DFT results

crystal; symmetry; case; method; result; measured
NiGa2Se4; #164; -; r²SCAN with the gap of HSE06, with independent particles; "film's extinction coefficient k at 193 nm 1.91; film's refractive index n at 193 nm 2.21; thickness for an optical density of 3 at 193 nm 55 nm"; -
Zr2Co; #140; (321) slab; r²SCAN; surface energy 1.94 J/m2; -
ScGa(BO3)2; #148; -; DD-RSH-CAM with spin-orbit coupling; theoretical band gap 8.62 eV; -
Ba3CaNb2O9; #164; gap: HSE06, wavelength: 589, thickness: 500; r²SCAN with independent particles and HSE06's gap; "spread of the onset of absorption between polarisations 0.05 eV; absorption coefficient at 589 nm 0.00 per μm; limiting solar efficiency of a film 500 nm thick 0.0 %; electronic permittivity by independent particles 4.27; Abbe number 30.0"; -
LuBiO3; R3c; -; HSE; theoretical band gap 4.23 eV; -
CsSb2F7; #15; -; HSE06, on the structure from r²SCAN; electronic permittivity in HSE06 2.46; -
Ag2CuAsS4; #7; temperature: 300; Boltzmann equation in r²SCAN+rVV10; "mean lattice thermal conductivity at 300 K by the Boltzmann equation in r2SCAN 0.42 W/(m K); lattice thermal conductivity in its worst direction at 300 K by the Boltzmann equation in r2SCAN 0.34 W/(m K); ratio of the best direction's lattice thermal conductivity to the worst's at 300 K by the Boltzmann equation in r2SCAN 1.33; mean width of the phonons, as a share of their frequency, in r2SCAN with dispersion forces at 300 K 6.4 %"; -
tetragonal spinel FeCr2O4; -; -; r²SCAN+U; formation energy -2.17 eV/atom; FeCr2O4 (spinel, Fd-3m): formation enthalpy = -1446.4 kJ/mol (298 K)
YSiH; Cmcm; (130) surface; r²SCAN; work function 3.80 eV; -
tistarite (Ti2O3); -; temperature: 300; HSE; "lattice thermal conductivity in its best direction at 300 K by the Boltzmann equation in HSE06 23.66 W/(m K); mean lattice thermal conductivity with one isotope of each element at 300 K by the Boltzmann equation in HSE06 20.73 W/(m K); share of the heat-carrying phonons' scattering that is by four-phonon collisions at 300 K by the Boltzmann equation in HSE06 1.7 %; free path beyond which half of the heat is carried at 300 K by the Boltzmann equation in HSE06 68.1 nm; lattice thermal conductivity along a at 300 K by the Boltzmann equation in HSE06 18.91 W/(m K); lattice thermal conductivity along b at 300 K by the Boltzmann equation in HSE06 18.91 W/(m K)"; thermal conductivity = 4.4 W/(m K) (corundum type, 298 K, lattice part)
Mn2Fe21B6; Fm-3m; -; r²SCAN; formation energy -0.11 eV/atom; -
Sr4V4O11; #6; -; r²SCAN; "largest atomic moment 1.09 μB; magnetisation 0.00 T; lead of parallel spins over the best other order -6 meV per magnetic atom"; -